DFT results

- short-circuited Mo(110)/wurtzite Al₀.₆₇Sc₀.₃₃N(0001)/Mo(110) capacitor, 8 cation planes thick, ordered alloy with zigzag chains of the rarer cation, bcc Mo strained to fit the film, abrupt single-domain model, with Al in place of the metal of the electrode's first plane at its top interface, polarized toward the top interface, planes counted from the interface that the polarization points away from: r2SCAN+rVV10 (remark: not checked against measurements; an electrode reconstructed) layer-projected DOS at the Fermi energy, cation layer 7 0.0081 per eV per cation, layer-projected DOS at the Fermi energy, cation layer 8 0.053 per eV per cation